LDA on r²SCAN+rVV10 geometries run on unsupported 6-cation-layer ZrO₂ (101) slab cleaved from the tetragonal P42/nmc phase, indexed on a 3.6 × 3.6 × 5.2 Å cell, bare, doped with 1 Al for Zr and 1 interstitial H per 45 Å² cell, dopants in the outermost cation layer (remark: the same calculation in r2SCAN+rVV10 missed its lab check; the doped film is only metastable with the dopants in the middle) finished: E_seg (referenced to the film center, negative if favorable) = -1.435 eV per Al
one-shot HSE06 on r²SCAN+rVV10 orbitals and geometries run on freestanding (-111)-oriented monoclinic HfO₂ (P21/c) thin film with a thickness of 6 cation layers, 2×1 cell, bare, doped with 2 Al for Hf and 1 O vacancy per 87 Å² cell, dopants in the outermost cation layer (remark: the same calculation in r2SCAN+rVV10 missed its lab check) finished: E_seg (referenced to the film center, negative if favorable) = -0.829 eV per Al